Computed values

Q: What does PET-OMat-S+D3(BJ) (machine-learned potential) give for SnSiS2Se2 [Pm, monoclinic]?
A: The enthalpy of formation is -0.43 eV/atom.

Q: What does PET-MAD-S 1.6 (machine-learned potential) give for Hf3Nb5C2N6 [Amm2]?
A: The Γ-point frequency of the computational cell's topmost phonon branch is 645.5 cm⁻¹.

Q: What does r²SCAN+D3(BJ) give for the BaCdSbF(1 0 0) surface [P4/nmm, tetragonal] (9.3 Å film)?
A: The E_vac − E_CBM is 2.25 eV.

Q: What does r2SCAN meta-GGA give for ZrGe2SiO8 [Pm, monoclinic]?
A: The average nearest-neighbor distance around Ge (CN = 6) is 1.903 angstrom and the average nearest-neighbor distance around Zr (CN = 6) is 2.066 angstrom.

Task: estimate the HSE06@PBE result for the Au2O3(0 1 0) surface [Fdd2, orthorhombic] (12.8 Å film) (remark: doubtful: the step to a band edge, which was taken from another method's bands, may not hold here).
Answer: E_vac − E_VBM 7.47 eV

Q: What does DFT (PBEsol) give for ZrHfO4 [I4_1/a, tetragonal]?
A: The ⟨ε∞⟩ is 5.365.

Task: estimate the SCAN result for InGa2N3 [Cmc2_1, orthorhombic].
Answer: theoretical bandgap 1.43 eV

Task: estimate the DFT-LDA result for the Al2CS(11-20) surface [R3m, rhombohedral] (5.1 Å film).
Answer: surface energy per unit area 1.08 J/m2

Task: estimate the PET-OMat-S (machine-learned potential) result for the WMo(0 1 0) surface [Cmmm, orthorhombic] (4.5 Å film).
Answer: surface energy per unit area 2.84 J/m2

Task: estimate the DFT (PBE) result for the fcc Fe(0 0 1) surface [Fm-3m, cubic] (7.0 Å film) (remark: not the ground state; doubtful).
Answer: surface energy per unit area 2.36 J/m2
In the lab, Fe (γ, Fm-3m) shows a mean surface energy of 2.1 J/m² (polycrystal).

Task: estimate the r²SCAN+rVV10 result for Co3B [Pnma, orthorhombic].
Answer: net magnetic moment μ 1.03 μB per atom
In experiments on Co3B (Pnma), the saturation moment per atom is 0.833 μB (Fe3C type).

Task: estimate the DFT (PBE) result for the MoP2(1 0 0) surface [C2/m, monoclinic] (3.7 Å film).
Answer: density of states within about 0.2 eV of the Fermi energy 0.563 states/eV per atom

Task: estimate the DFT (PBEsol) result for CuSn4 [Ccce, orthorhombic].
Answer: volume per atom 23.3 A^3/atom

Q: What does r2SCAN meta-GGA give for a neutral missing carbon atom in Ti2HfCN2 [P-3m1, trigonal] (24-atom cell)?
A: The average outward relaxation of the first-neighbor shell around the defect is 0.099 angstrom and the maximum displacement of a host atom from its unrelaxed position is 0.100 angstrom.

Q: What does r²SCAN+D3(BJ) give for an ultrathin sheet of Ti4N4Cl3Br [Fmm2, orthorhombic] (2 layers)?
A: The cleavage energy is 0.28 J/m2.

Q: What does revPBE give for B2 ScAg [Pm-3m, cubic]?
A: The density of states within about 0.4 eV of the Fermi energy is 0.973 states/eV per atom.

Q: What does r²SCAN+D3(BJ) give for a sheet of Ga3Te2Se [Cm] (1 layer) (remark: doubtful: it includes the strain energy of another functional's geometry)?
A: The enthalpy of formation is -0.43 eV/atom.

Q: What does HSE06 hybrid DFT give for Si2GeSn [P3m1, trigonal]?
A: The theoretical widest band gap in the vicinity of the Fermi level is 0.364 eV and the theoretical HOMO-LUMO energy gap ΔEHL is 0.364 eV.

Task: estimate the optB88-vdW result for W2Nb2SeS3Te4 [P3m1] (remark: doubtful: the average over energy may be far from the value at the Fermi level itself, and can even change the other way).
Answer: density of states within about 0.4 eV of the Fermi energy 0.454 states/eV per atom

Q: What does SCAN give for Mn2BiSbSe4I2 [Cm, monoclinic]?
A: The net magnetic moment μ is 1.00 μB per atom.

Q: What does DFT (PBEsol) give for the HfTa2Si6(0 0 1) surface [C222, orthorhombic] (6.6 Å film)?
A: The workfunction is 4.18 eV.

Task: estimate the rev-vdW-DF2 result for an ultrathin sheet of brucite MgH2O2 [P-3m1, trigonal] (1 layer).
Answer: E_vac − E_CBM 1.63 eV

Task: estimate the r²SCAN+D4 result for CsCl-type MgAu.
Answer: density of states within about 0.2 eV of the Fermi energy 0.274 states/eV per atom and mean carrier speed at the Fermi energy 14.01 10⁵ m/s

Task: estimate the DFT (PBEsol) result for gallium at the germanium position (site 1 of 3) in Ge3Si3N8 [Cc, monoclinic] (1 in 6).
Answer: lattice constant a 8.093 angstrom, lattice parameter b 13.92 angstrom, unit-cell edge length c 5.746 angstrom, average of the 4 shortest interatomic distances from the doping site 1.891 angstrom and volume change per atom 0.839 %